Calculated properties

crystal; symmetry; case; method; remark; result
intermetallic Cu4Sn3Bi; Pmm2; Sb_Bi, 1 of 4 replaced; DFT (r2SCAN); -; N(E) within ~0.4 eV of EF 0.345 states/eV per atom
L12 Cu3Pd; Pm-3m; Au_Cu, Au doping level: 3.7%; r²SCAN+SOC; -; N(E) within ~0.4 eV of EF 0.342 states/eV per atom
Sc5SeS5; P-1; Al_Sc (site 2 of 3), 1 of 15 replaced; DFT (r2SCAN); -; N(E) within ~0.4 eV of EF 0.382 states/eV per atom
intermetallic MgSc3Au2; Pmc21; In_Mg, 1 of 4 replaced; DFT (r2SCAN); -; N(E) within ~0.4 eV of EF 0.608 states/eV per atom
titanium molybdenum aluminum nitride TiMoAlN; P63mc; vanadium replacing Mo, 1 of 8 replaced; HSEsol; -; N(E) within ~0.4 eV of EF 0.412 states/eV per atom
intermetallic Sc6Pd5In; C2/m; V_Pd^{0} (site 1 of 3), 24-site supercell; HSE03; -; N(E) within ~0.4 eV of EF 0.566 states/eV per atom
zirconium sulfide ZrS; P4/nmm; -; HSE03; -; N(E) within ~0.4 eV of EF 0.539 states/eV per atom
Pt2S3; C2/m; B substituting for S (site 3 of 3), 1 in 18; rVV10; -; N(E) within ~0.4 eV of EF 0.236 states/eV per atom
FeAl3Si2; Pbcn; Bi substituting for Si, 1 in 8; DFT-PBEsol; -; N(E) within ~0.4 eV of EF 0.254 states/eV per atom
SnGe5Si8; R3m; -; HISS; -; N(E) within ~0.4 eV of EF 0.033 states/eV per atom
intermetallic V5Mo; P-3m1; W_V (site 1 of 3), 1 of 30 replaced; HSEsol; doubtful: it relaxed to a cell whose proportions differ from the given one's by over 8%; N(E) within ~0.4 eV of EF 0.859 states/eV per atom
hafnium aluminum nitride Hf3AlN; Cmcm; Bi_Hf (15-fold site), 1 of 18 replaced; DFT (r2SCAN); -; N(E) within ~0.4 eV of EF 0.469 states/eV per atom
InTi2N MAX phase; -; Na_In, 1 of 8 replaced; r²SCAN+D3(BJ); -; N(E) within ~0.4 eV of EF 0.515 states/eV per atom
Ga6PSb5; Pm; Si_Ga (site 2 of 6), 1 of 12 replaced; hybrid DFT (HSE06); -; N(E) within ~0.4 eV of EF 0.063 states/eV per atom
zirconium boride Zr2B; R-3m; C_B, 1 of 8 replaced; BEEF-vdW; -; N(E) within ~0.4 eV of EF 0.711 states/eV per atom
calcium lanthanum silver silicide CaLaAgSi3; Fmmm; Zn_Si (site 1 of 2), 1 of 12 replaced; DFT-PBEsol; -; N(E) within ~0.4 eV of EF 0.372 states/eV per atom
orthorhombic Al6Mn; -; Cd_Mn, 1 of 6 replaced; DFT (r2SCAN); -; N(E) within ~0.4 eV of EF 0.323 states/eV per atom
barium ruthenium oxide BaRuO3; P63mc; Fe_Ru, Fe doping level: 25%; DFT-PBEsol; doubtful: the cells may be in different spin or electronic states, so their differences needn't come from the stated change; N(E) within ~0.4 eV of EF 0.509 states/eV per atom
yttrium nickel phosphide YNiP2; I-4m2; Te_P, 1 of 18 replaced; DFT-PBEsol; -; N(E) within ~0.4 eV of EF 0.308 states/eV per atom
Zr3Ti4N7; R-3m; V substituting for Zr (site 2 of 2), 11.1% V; DFT (r2SCAN); -; "N(E) within ~0.4 eV of EF 0.366 states/eV per atom; spin polarization near the Fermi level 0.47 %; total magnetic moment per cell 2.113 Bohr magnetons; maximum site-projected spin moment 1.800 Bohr magnetons"
zirconium carbide Zr3C2; Immm; -; BEEF-vdW; -; N(E) within ~0.4 eV of EF 0.483 states/eV per atom
intermetallic CrPd14Ga; P4/mmm; B_i^{0}, 32-site supercell; HSE12; -; "N(E) within ~0.4 eV of EF 0.403 states/eV per atom; spin polarization near the Fermi level 35.25 %; maximum site-projected spin moment 3.643 Bohr magnetons"
intermetallic SrMg2Zn9; C2/m; V_Zn^{0} (site 1 of 3), 36-site supercell; DFT-PBEsol; -; N(E) within ~0.4 eV of EF 0.273 states/eV per atom
Pt6Ga8Ge; R-3; Fe substituting for Pt, 1 in 12; SG4; -; N(E) within ~0.4 eV of EF 0.263 states/eV per atom